Crystal & Symmetry & Functional & Remark & ΔE relative to P-62m [meV per atom] \\
\hline
orthorhombic barium diiodide & Pnma & PBE+D4 & doubtful: it includes the strain energy of another functional's geometry & -1.85 \\
NaS & P63/mmc & TPSS & doubtful: it includes the strain energy of another functional's geometry & 611.6 \\
WC-type tantalum mononitride & - & MACE-MPA-0 (machine-learned potential) & - & -62.33 \\